Simulation summary

BiNa2Tl3 in C2/m / r²SCAN+rVV10, with independent particles / imaginary refractive index k of the film at 248 nm 1.94 / index of refraction of the film at 248 nm 0.94
1T-IrTe2 / r²SCAN+D4, with independent particles / imaginary refractive index k of the film at 248 nm 1.90 / index of refraction of the film at 248 nm 2.28
ScMnSi in P-62m / r²SCAN, with independent particles / imaginary refractive index k of the film at 248 nm 1.85 / index of refraction of the film at 248 nm 2.10
Mg2MnO6W in R3 / r²SCAN+U with the gap of HSE06, with independent particles / imaginary refractive index k of the film at 248 nm 0.38 / index of refraction of the film at 248 nm 2.41
hcp Sc / r²SCAN, with independent particles / imaginary refractive index k of the film at 248 nm 1.69 / index of refraction of the film at 248 nm 0.79
CdIn5Pm6 in Immm / r²SCAN, with independent particles / imaginary refractive index k of the film at 248 nm 1.82 / index of refraction of the film at 248 nm 1.35
Bi2KO6Sr in I-42m / r²SCAN, with independent particles / imaginary refractive index k of the film at 248 nm 0.89 / index of refraction of the film at 248 nm 1.99
Al8Fe4Lu in I4/mmm / r²SCAN, with independent particles / imaginary refractive index k of the film at 248 nm 2.65 / index of refraction of the film at 248 nm 2.28
C2Hf2Zr in R-3m / r²SCAN, with independent particles / imaginary refractive index k of the film at 248 nm 1.76 / index of refraction of the film at 248 nm 2.37
Rh2Si3Y3 in Cmcm / r²SCAN, with independent particles / imaginary refractive index k of the film at 248 nm 1.92 / index of refraction of the film at 248 nm 2.09
AgAuCd2 in Fm-3m / r²SCAN, with independent particles / imaginary refractive index k of the film at 248 nm 1.63 / index of refraction of the film at 248 nm 0.74
GaO7Sr3W in I4mm / r²SCAN+U with the gap of HSE06, with independent particles / imaginary refractive index k of the film at 248 nm 0.81 / index of refraction of the film at 248 nm 2.43
In3Te2 in R-3m / r²SCAN, with independent particles / imaginary refractive index k of the film at 248 nm 2.08 / index of refraction of the film at 248 nm 1.06
CoFe3 in P4/mmm / r²SCAN, with independent particles / imaginary refractive index k of the film at 248 nm 2.65 / index of refraction of the film at 248 nm 1.13
Ta4FeGa in P4/mcc / r²SCAN, with independent particles / imaginary refractive index k of the film at 248 nm 2.43 / index of refraction of the film at 248 nm 2.42
SbSe3Te in P2_1/m / r²SCAN+rVV10, with independent particles / imaginary refractive index k of the film at 248 nm 2.17 / index of refraction of the film at 248 nm 1.46